crystal	space group	system	method	remark	result
gallium arsenide	-	Cl-for-As substitution, charge 0, atom: As with 4 Ga at 2.46 to 2.79 Å, 3.8 Å from the defect	HSE06 ΔSCF on r2SCAN geometries	such values missed their lab check; one k-point can split like atoms by about 0.3 eV	core-level As 3d binding-energy shift (relative to the perfect crystal) -0.14 eV
wurtzite GaN	P63mc	As on N's site next to F on N's site, charge 0, atom: As with 4 Ga at 2.27 to 2.33 Å, part of the defect	r2SCAN ΔSCF	such values missed their lab check	core-level As 3d binding-energy shift (relative to As on Ga's site at charge +2) -5.04 eV; initial-state part of the As 3d shift (relative to As on Ga's site at charge +2) -5.04 eV; final-state (screening) part of the As 3d shift (relative to As on Ga's site at charge +2) 0.00 eV
Al2O3-on-In0.5Ga0.5As heterostructure with (110) substrate orientation	-	As atom (bonded to 2 Ga at 2.46 Å and 1 In at 2.67 Å; 2.5 Å from the defect's centre; 0.5 Å into the In0.5Ga0.5As from the interface) at a Ga dangling bond (backed by three As) (charge +1; 1.3 Å into the In0.5Ga0.5As from the interface) in a stack	r2SCAN ΔSCF on HSE06 geometries	atoms' shifts narrowly missed their lab check; one small model of the interface; the alloy is an ordered stand-in	core-level As 3d binding-energy shift (relative to the mean line inside the In0.5Ga0.5As without the defect) 0.25 eV
rutile GeO2	P42/mnm	As on Ge's site next to N on O's site, charge 0, atom: As with 1 N at 1.78 Å and 5 O at 1.85 to 1.90 Å, part of the defect	HSE06 ΔSCF on r2SCAN geometries	such values missed their lab check	core-level As 3d binding-energy shift (relative to As on Ge's site at charge +1) -0.88 eV
alpha-quartz silica	P3_221, #154	Al-As pair (Al_Si–As_Si), charge 0, atom: As with 4 O at 1.64 to 1.70 Å, part of the defect	r2SCAN ΔSCF	such values missed their lab check	core-level As 3d binding-energy shift (relative to As on Si's site at charge +1) -1.25 eV; initial-state part of the As 3d shift (relative to As on Si's site at charge +1) -1.29 eV; final-state (screening) part of the As 3d shift (relative to As on Si's site at charge +1) 0.04 eV